Simulation summary

rhombohedral perovskite lanthanum aluminate, hydrogen in an interstitial position, global-minimum configuration found for each charge state
functional: r²SCAN
remark: rough, as the host's stress is far from linear; not checked against measurements
relaxation volume (charge -1, Fermi level at the valence band top): 6.0 Å³
relaxation volume (charge -1, Fermi level at the conduction band bottom): 6.9 Å³
slope of the formation energy with tensile biaxial strain in the (001) plane (charge -1, Fermi level at the valence band top): -53 meV/%
slope of the formation energy with tensile strain under uniaxial stress along [100] (charge -1, Fermi level at the valence band top, minimum over orientations): -142 meV/%
slope of the formation energy with tensile strain under uniaxial stress along [100] (charge -1, Fermi level at the valence band top, maximum over orientations): 61 meV/%

Ge(100)-(2×1) passivated with one Cl per dimer atom (two per dimer), etch step (*Ge)2GeCl2 + Cl(g) → (*Ge)GeCl3 + *Ge• (Cl• breaking the Ge-Ge back bond; once the site has reacted with 1 Cl2), 1.28 nm² supercell
functional: r²SCAN+rVV10
remark: includes the strain of a crowded layer; the path was followed in a higher electronic state
length of the new Ge-Cl bond in the product: 2.16 Å

F occupying the oxygen site in a-InGaZnO4 cooled from the melt at 270 K/ps, site mean
functional: DD-PBE0
remark: a learned potential made the glass; not checked against measurements; some of its traps are shallow in r2SCAN, and may ionise in a larger cell
transition level below conduction band (+1/-1): -0.20 eV

amorphous Al2O3 with 7.2 OH per nm², MoOF4 adsorbed on a full inhibitor layer of acetylacetone (enol) (bound by Hacac + OH* → C5H7O2* + H2O; 3.6 per nm²), less one molecule per cell,, 1.11 nm² cell
functional: rev-vdW-DF2//r²SCAN+rVV10
remark: not checked against measurements; one patch of a glass that a learned potential made; the slab has a lower form
molecular adsorption energy (negative if bound): -0.98 eV

β-Si3N4(0001) slab capped with 6.0 NH2/nm² and 6.0 NH/nm², etch step (*N)2(*NH)GeF + H2O(g) → (*N)2GeF(OH)···*NH2 (H2O adding across the Ge-N back bond (to *NH); Ge in place of the reacting Si atom), cell area 1.50 nm²
functional: HSE06-D3(BJ)//r²SCAN+rVV10
remark: r2SCAN+rVV10 missed its lab check on barriers
activation barrier (from the adsorbed state): 1.44 eV
transition-state energy (relative to the separated reactants): 0.99 eV
reverse barrier: 0.69 eV

N occupying the oxygen site in amorphous 2:3:1 In-Ga-Zn oxide, in place of an O atom that had two Ga neighbors at 1.84 and 1.87 Å and one In neighbor at 2.07 Å
functional: DD-PBE0
remark: a learned potential made the glass; not checked against measurements, and a related check on crystals missed; a single hole may be bound too weakly; one site in one model
transition level below conduction band (+1/0): 2.14 eV
transition level below conduction band (0/-1): 1.49 eV
transition level above valence band (+1/0): 1.56 eV
transition level above valence band (0/-1): 2.21 eV

wurtzite gallium nitride (space group P63mc, no. 186), iridium in an interstitial position, spin state with total moment 0 μB for defect charge +3 and 1 μB for defect charge +2, metastable form of the defect at charge +2
functional: HSE06 + one-dimensional multiphonon theory
remark: one charge is never the lowest (negative U); the carrier changes its orbital on the way; from an extrapolated curve; other routes probably dominate; such values missed their lab check badly, and real capture can be far faster
direct multiphonon capture cross-section at 300 K (electron capture at charge +3): 9.4e-16 cm²
direct multiphonon capture cross-section at 150 K (electron capture at charge +3): 1.1e-15 cm²
direct multiphonon capture cross-section at 450 K (electron capture at charge +3): 9.1e-16 cm²
direct multiphonon capture coefficient at 300 K (electron capture at charge +3): 2.4e-08 cm³/s
activation energy of the capture cross-section near 300 K (electron capture at charge +3): 0.00 eV

4H polytype of SiC (P6₃mc) in which phosphorus occupies 1.56% of the carbon sites (7.6×10²⁰ dopants per cm³), dopants: neutral and periodic, site: hexagonal, neighbors: 4 Si, lattice: undoped r2SCAN, site symmetry: 3m, SOC: off
functional: TASK on r²SCAN geometries
remark: the same calculation in HSE06 missed its lab check; another form is close in energy, and other methods may prefer it
optical effective mass along c (undoped host with as many electrons in rigid bands): 0.497 m_e
optical effective mass perpendicular to c (undoped host with as many electrons in rigid bands): 0.373 m_e